Computed values

Compound  Space group  Method  Magnetic moment [μ_B/atom]  measured
VPt<sub>5</sub>  Cmmm  DFT-PBEsol  0.09  -
PrMn<sub>2</sub>Ge<sub>2</sub>  I4/mmm  PBEsol+U  1.19  saturation moment per atom 1.18 μB (single crystal, 0 K, magnetization)